DFT results

crystal	symmetry	case	theory	remark	result
Fe3Ir	P4/mmm, #123	+1.2% biaxial strain in the (001) plane	r²SCAN	-	density of states N(E) averaged over approximately E_F ± 0.2 eV 0.373 states/eV per atom; mean Fermi velocity ⟨v_F⟩ 4.647 10⁵ m/s; spin polarization near the Fermi level -28.16 %; largest single-site spin moment (m_max) 3.150 Bohr magnetons
Nb2TiTa2C5	R3m, #160	-	PBEsol	doubtful	density of states N(E) averaged over approximately E_F ± 0.2 eV 0.307 states/eV per atom